Computed values

Crystal & System & Theory & Remark & Product-state energy referenced to the neutral dangling bond alone, gaseous H$_{2}$ and a hole at the valence band edge of Ge [eV] \\
\hline
Ge dangling bond back-bonded to two Ge and one O near the HfO$_{2}$/Ge(001) interface & 0.4 Å into the Ge from interface 2, the lower (001) face of Ge against HfO2, total charge +1, reaction: Ge-H + H on an anion → bare Ge + H2 & HISS & one path at one site in one model; the bonds that change differ from those named; may include a change elsewhere in the stack; the end differs between HSE06 and r2SCAN; not checked against measurements & -0.29 \\
Ge dangling bond back-bonded to three Ge atoms near the GeO$_{2}$/Ge(001) interface & 0.9 Å into the Ge from interface 1, total charge +1, reaction: Ge-H + H in a bond of the channel → bare Ge + H2 & DFT-HSE06 & one path at one site in one model; an end point may not be fully relaxed; the path dips below its end; not checked against measurements & 0.47 \\